{"formula": "tetragonal BrCs2N3", "sg": "P4/mbm, #127", "xc": "r2SCAN + SOC", "valence spin splitting [meV]": 0.00, "valence spin splitting coefficient α [eV Å]": 0.00, "conduction spin splitting [meV]": 0.00, "conduction spin splitting coefficient α [eV Å]": 0.00}
{"formula": "NdTeO3Br", "sg": "P4/nmm", "xc": "r2SCAN+rVV10", "nearest neighbours (Te–O) [Å]": 1.98, "nearest neighbours (Nd–O) [Å]": 2.31, "nearest neighbours (Nd–Br) [Å]": 3.19, "nearest neighbours (Te–Br) [Å]": 3.23}
{"formula": "monoclinic Co3La2O9Sr", "sg": "C2/c, #15", "xc": "HSE", "calculated least direct gap [eV]": 0.62}
{"formula": "orthorhombic Au4CeSi2", "sg": "Cmmm, #65", "xc": "r²SCAN", "unscreened plasma energy of free electrons [eV]": 5.08, "least unscreened plasma energy over polarisations [eV]": 4.62, "lowest plasmon [eV]": 13.33, "plasmonic quality −ε1/ε2 at 633 nm": 0.17, "sunlight absorbed by an opaque piece [%]": 39, "daylight through a 10 nm film [%]": 29}
{"formula": "tetragonal BiFeO4", "sg": "I41/a, #88", "xc": "r2SCAN+U", "electrons per atom (filled shells, O 2p)": 5.0, "band centre from the valence band top (filled shells, O 2p) [eV]": -2.33}
{"formula": "monoclinic AgSrTe3V", "sg": "P21/m, #11", "xc": "r2SCAN+rVV10", "states at the Fermi level [per eV per atom]": 0.55}
{"formula": "cubic perovskite LaNiO3", "xc": "r2SCAN+U", "wavelength (dip in reflectance) [nm]": 540, "reflectance (dip in reflectance) [%]": 12}
{"formula": "tetragonal CoFe2P", "sg": "I-4, #82", "xc": "r²SCAN", "site moments (Co) [μB]": 1.33, "site moments (P) [μB]": -0.06}
{"formula": "orthorhombic BF4Tl", "sg": "Pnma, #62", "xc": "HSE", "calculated least direct gap [eV]": 6.94, "calculated band gap with spin-orbit coupling [eV]": 6.58, "calculated least direct gap with spin-orbit coupling [eV]": 6.66}
{"formula": "tetragonal BaMn2O8P2", "sg": "I41/acd, #142", "xc": "r2SCAN+U", "hole mass (in the ab plane) [m_e]": 3.0, "hole mass (along c) [m_e]": 8.9}
{"formula": "KAlVBr6", "sg": "P-31c", "xc": "r2SCAN+U+rVV10", "distance to the next valence band of its spin [eV]": 0.00}
{"formula": "monoclinic Cl7Dy2K", "sg": "P21/c, #14", "xc": "r2SCAN+rVV10", "field gradient Vzz (K) [×10²¹ V/m²]": 0.84, "field gradient's asymmetry (K)": 0.64, "quadrupole coupling size (K) [MHz]": 1.23, "highest NQR line (K) [MHz]": 0.653}
{"formula": "monoclinic F6Sn2V", "sg": "C2/m, #12", "xc": "r2SCAN+U+rVV10", "calculated band gap [eV]": 1.42}
{"formula": "triclinic Fe5MnO24P6", "sg": "P1, #1", "xc": "r2SCAN+U", "elastic constant (C11) [GPa]": 214, "elastic constant (C12) [GPa]": 123, "elastic constant (C13) [GPa]": 114, "elastic constant (C22) [GPa]": 223, "elastic constant (C23) [GPa]": 117, "elastic constant (C33) [GPa]": 233}
{"formula": "monoclinic CrN6Na3Np2", "sg": "C2/m, #12", "xc": "r²SCAN", "electron density of states mass [m_e]": 3.1, "effective density of conduction states at 300 K [per cm³]": 1.4e+20, "distance to the next conduction band of its spin [eV]": 0.00, "distance to the conduction bottom of the other spin [eV]": 0.57, "hole mass [m_e]": 1.3, "hole density of states mass [m_e]": 1.9}
{"formula": "SrMoSbO6", "sg": "P-31c", "xc": "r2SCAN+U", "Curie Weiss temperature [K]": -47}